r2SCAN ΔSCF on r2SCAN+rVV10 geometries gives a surface Zn atom (bonded to 4 O; 2.5 Å below the adsorbate-free surface's top heavy atom) beside the adsorbed product of the step O-H* + AlMe3 → O-AlMe2* + CH4 on amorphous InGaZnO4 with 6.9 OH per nm² (coverage 0.86 per nm²) (remark: its lab check passed, but had no case like this; one small patch, and a learned potential made the glass; the surface is metastable, as it has a lower form; the product may have lower forms) a zinc 2p3/2 core-electron binding energy shift (ΔCEBE) from the same level in the substrate of 0.16 eV, an initial-state contribution to the Zn 2p3/2 core-level shift relative to the substrate peak of -0.06 eV and a Zn 2p3/2 core-level shift from the substrate line (final-state part only) of 0.22 eV.

r2SCAN+rVV10 predicts that the BCl₃–graphene adsorption complex (freestanding sheet) (coverage 0.77 per nm², intact) has a closest nonbonded contact between adsorbate B and surface C of 3.36 Å and a largest B-Cl bond length change upon adsorption of 0.002 Å.

r2SCAN predicts that the polar Pca2₁ phase of HfO₂ with 6.25 cat.% Sc and 6.25 cat.% Ta (stress-free, one quasi-random Hf28Sc2Ta2O64 cell, single domain, axis 1 the long one and 3 along the polarization as counted from fluorite) (remark: not checked against measurements) has an elastic tensor component C11 of 375 GPa, an elastic tensor component C22 of 412 GPa, an elastic tensor component C33 of 405 GPa, an elastic tensor component C23 of 131 GPa, an elastic tensor component C13 of 106 GPa and an elastic tensor component C12 of 142 GPa.

PBEsol ΔSCF on r2SCAN+rVV10 geometries predicts that an N atom (in C8H24N4Ta; bonded to 2 C and Ta, and to Mo of the surface; N-C 1.46 to 1.47 Å, N-Ta 2.15 Å, N-surface Mo 2.27 Å) of reacted Ta(NMe2)5 (split into C8H24N4Ta (on Mo) and C2H6N (on Mo)) on adsorbate-free Mo (110) facet (coverage 0.89 per nm²) (remark: its lab check passed, but had no case like this; other products may be lower) has a N 1s binding energy (referenced to the Fermi level, calibrated to one measured line) of 399.12 eV.

PBEsol on rescaled r2SCAN geometries gives a freestanding 3.98 nm thick membrane with (110) surface orientation, made of Ta (#229) (17 atomic layers) (remark: not checked against measurements) an excess energy with respect to bulk at 0 K of 0.145 eV atom⁻¹ and a (E − E_bulk)/A at 0 K (A the nominal surface area) of 2.59 J/m^2.

r2SCAN+rVV10 predicts that the reaction Si-N + HF → Si-F + H-N of one molecule with one Si-N bond in amorphous phase of Si₂N₂O (at one 1.63 Å bond picked for a low transition state, with the attacked Si bonded to 3 N and 1 O, and the leaving N to 2 Si at an angle of 126° to the bond) (remark: this method missed its lab check on reaction energies; a learned potential made the glass; the molecule splits at another bond first; the attacked bond doesn't fully break) has a change in Gibbs free energy on reaction at 1 bar per gaseous species and 25 °C of -0.35 eV, a change in Gibbs free energy on reaction at 1 bar per gaseous species and 400 °C of 0.24 eV and a change in Gibbs free energy on reaction at 1 bar per gaseous species and 900 °C of 1.01 eV.

r2SCAN+rVV10 with HSE06 band edges predicts that interstitial N in ZnTe (F-43m) (remark: a lower state may be missing; spin-orbit coupling matters here, and is left out) has a (+/0) donor level above the valence band of 0.35 eV, a (+/0) donor level below the conduction band of 1.98 eV, a (0/-) acceptor level above the valence band of 1.03 eV and a (0/-) acceptor level below the conduction band of 1.29 eV.

CCSD(T)//ωB97X-D3(BJ) gives the gas-phase insertion Si(CH3)3(N(CH3)2) + SiH2 → CH3N(CH3)Si(CH3)2SiH2CH3 (remark: the same calculation in ωB97M-V missed its lab check on activation energies) an enthalpy of the singlet transition state relative to the separated reactants at 298 K of 30.1 kJ/mol.

PBE0-D3(BJ)/SMD//B3LYP-D4 predicts that Si–O bond cleavage in Si(OSiH₃)₂(OCH₃)-OSiH₃ (a cluster model of SiO₂) by HF together with H₃O⁺ in aqueous solution (3 further explicit waters, etchant at 1 mol/L, its parts already together, associative path) (remark: this method missed its lab check) has a Gibbs free energy of activation ΔG‡ at 25 °C for the greatest climb from the reactants or any previously reached minimum of 70.2 kJ/mol and a log10 k (Eyring, per bond, k in s⁻¹, 25 °C, 1 M preassociated etchant) of 0.5.

HSE06 gives substitutional F on the O site in amorphous In-Zn-O (In:Zn = 2:1) (mean over 3 sites with 3 In + 1 Zn around the replaced O) (remark: a learned potential made the glass; not checked against measurements; the sites that gave a value needn't be typical) an energy of the oxygen vacancy filling reaction with half a molecule of F₂ (defect charge 0 unfilled and +1 filled, Fermi level at the conduction band minimum, negative if favoured) of -5.26 eV.

PBE0-D3(BJ)//ωB97X-D3(BJ) predicts that the gas-phase dissociation CF3SH → CF3S + H (parent molecule: trifluoromethanethiol) (remark: not checked against measurements) has a bond dissociation energy (BDE) at 0 K of 3.74 eV.

transition-state theory on rev-vdW-DF2//r2SCAN+rVV10 predicts that the reaction O-H* + HfCl4 → O-HfCl3* + HCl at a full inhibitor layer of bis(dimethylamino)dimethylsilane (bound by SiMe2(NMe2)2 + H* → SiC4H12N* + C2H7N; 2.3 per nm²) on hydroxylated monoclinic ZrO₂ (1̄11) surface with a bridging OH density of 4.5 nm⁻² (1.33 nm² cell, gas at 10 Pa) (remark: not checked against measurements; a higher saddle may lie on the way; from a constrained structure, not a true saddle; the reference layer relaxed to a lower form; the true top may be higher; with estimated vibrations) has an Arrhenius parameter E_a for the rate constant from the adsorbed state at 250 °C of 2.82 eV, a decadic logarithm of the rate coefficient in s⁻¹ for reaction out of the adsorbed state at 250 °C of -14.8 and a log10 of the reaction probability per surface collision at 250 °C of -29.4.

transition-state theory on rev-vdW-DF2//r2SCAN+rVV10 gives the reaction O-H* + MoO2Cl2 → O-MoOCl2(OH)* on (2×1)-reconstructed Si(100) with each dimer capped by one OH and one H (OH groups all on the same side of the row) (1.18 nm² cell, gas at 10 Pa) (remark: this method missed its lab check on sticking probabilities; a higher saddle may lie on the way; an unconfirmed saddle; from a constrained structure, not a true saddle; with estimated vibrations) a decadic logarithm of the rate coefficient in s⁻¹ for reaction out of the adsorbed state at 250 °C of 3.4.

r2SCAN+rVV10 predicts that an unsupported (101̄0) nanosheet of 7 cation layers taken from the wurtzite polymorph of GaN (P6_3mc) (bare) (remark: not checked against measurements; the k-mesh can miss a band edge) has an E_vac − E_VBM averaged over both surfaces of 5.92 eV, an E_vac − E_CBM averaged over both faces of 3.93 eV and a calculated band gap E_g (counting any surface states) of 2.0 eV.

transition-state theory on r2SCAN+rVV10 predicts that MoO2Cl2 adsorbed on a full inhibitor layer of butanethiol (bound by BuSH → C4H9S* + ½ H2; 6.1 per nm²), less one molecule per cell, on bare (111) face of copper (1.48 nm² cell) (remark: not checked against measurements; the inhibitors move aside, over an unknown barrier; with estimated vibrations) has an Arrhenius desorption activation energy of the intact molecule at 400 °C of 1.16 eV, a log10 of the pre-exponential for desorption of the adsorbed molecule without reaction, in s⁻¹, at 400 °C of 16.7, a log10 of the rate coefficient for molecular desorption in s⁻¹ at 250 °C of 5.5, a log10 of the rate coefficient for molecular desorption in s⁻¹ at 400 °C of 8.0 and a log10 of the rate coefficient for molecular desorption in s⁻¹ at 550 °C of 9.5.

RPBE + harmonic transition-state theory on rescaled rev-vdW-DF2 geometries and vibrations predicts that inward hopping of H at the Si termination of NiSi₂(111) (2.0 H atoms/nm², from its most stable site on the surface to that up to 2.58 Å deep, no tunneling) (remark: not checked against measurements) has a log₁₀(k/s⁻¹) at 200 °C of -4.8, a log₁₀(k/s⁻¹) at 300 °C of -1.7 and a log₁₀(k/s⁻¹) at 400 °C of 0.5.